| Crystal | Symmetry | System | Functional | Remark | Result |
|---|---|---|---|---|---|
| Pb4SSeTe2 | Cm | (010) slab, 4.4 Å slab | HSE | - | calculated smallest direct gap 1.833 eV |
| NbPt6Ga | P4/mmm | neutral Pt-on-Ga antisite, 32-atom cell | HSE | - | density of states within about 0.4 eV of the Fermi level 0.380 states/eV per atom |
| TiTaIr2 | P4/mmm | (110) surface, 10.2 Å film | HISS | - | density of states within about 0.2 eV of the Fermi level 0.494 states/eV per atom |
| FrLuSe2 | - | slab model of the (11-20) surface, thickness ≈ 8 Å, indices referred to the ordered cell, Tl substituted for the outermost Fr | HSEsol | - | electron affinity 3.32 eV |
| delafossite AgAlO2 | R-3m | Zn substituting for Ag, 1 in 7 | r²SCAN | - | lattice constant a 2.873 Å; lattice constant c 18.39 Å; mean distance from the doped site to its 2 nearest neighbours 2.060 Å; change in volume per atom -0.496 % |
| PtS2Cl2 | C2/m | sheet, 2 layers | HSE06+D3 | - | electron affinity 6.00 eV |
| La4YSe5 | I4/mmm | (110) slab, 8.9 Å slab | r2SCAN+rVV10 | - | density of states within about 0.2 eV of the Fermi level 0.466 states/eV per atom |
| W4MoSi10 | C2/m | (100) slab, 8.3 Å slab | SCAN+rVV10 | doubtful: it includes the strain energy of another functional's geometry | surface energy 2.88 J/m2 |
| magnesium dicarbide | P42/mnm | Cl_{Mg}, on 1 of 16 sublattice sites | GGA-PBEsol | - | calculated widest gap near the Fermi level 1.314 eV; calculated gap between filled and empty levels 0.257 eV |
| RhIn2 | Fm-3m | (111) slab, 10.9 Å slab | r2SCAN+SOC | - | surface energy 0.91 J/m2 |
| Ti3C | Immm | (010) slab, 12.5 Å slab | HISS | - | calculated band gap 0.00 eV |
| monoclinic aluminum orthoniobate | - | Sn_{Nb}, 25% Sn-doped | r²SCAN | - | lattice constant a 12.14 Å; lattice constant b 3.793 Å; lattice constant c 6.520 Å; mean distance from the doped site to its 6 nearest neighbours 2.054 Å; change in volume per atom 1.521 % |